We ran r²SCAN+rVV10 on PbTe2 (210) [Pa-3] and found that its E_surf is 0.4 J m-2.

We ran DFT-r2SCAN on Mg2HgCdS4 [I-42m] and found that its magnetic moment per atom is 0.0 Bohr magnetons per atom.